According to ωB97M-V//ωB97X-D3(BJ), gaseous HfF4(AsH3) (name: (arsine)tetrafluorohafnium) has an As 4p contribution to the hole orbital after ionisation without geometry relaxation of 58 %, a F 2p contribution to the hole orbital after ionisation without geometry relaxation of 17 %, a H 1s contribution to the hole orbital after ionisation without geometry relaxation of 10 %, an As 4s contribution to the hole orbital after ionisation without geometry relaxation of 10 % and a r.m.s. radius of the orbital that loses an electron on vertical ionisation of 1.9 Å.
According to ωB97M-V//ωB97X-D3(BJ), gaseous BH3(AsH3) (name: (arsine)trihydridoboron) has an As 4p contribution to the hole orbital after ionisation without geometry relaxation of 38 %, a H 1s contribution to the hole orbital after ionisation without geometry relaxation of 29 %, a B 2p contribution to the hole orbital after ionisation without geometry relaxation of 21 %, an As 4s contribution to the hole orbital after ionisation without geometry relaxation of 6 % and a r.m.s. radius of the orbital that loses an electron on vertical ionisation of 1.8 Å.
According to ωB97M-V//ωB97X-D3(BJ), gaseous AsFBr (name: bromofluoroarsenic) has an As 4p contribution to the hole orbital after ionisation without geometry relaxation of 76 %, a Br 4p contribution to the hole orbital after ionisation without geometry relaxation of 16 %, a F 2p contribution to the hole orbital after ionisation without geometry relaxation of 7 % and a r.m.s. radius of the orbital that loses an electron on vertical ionisation of 1.7 Å.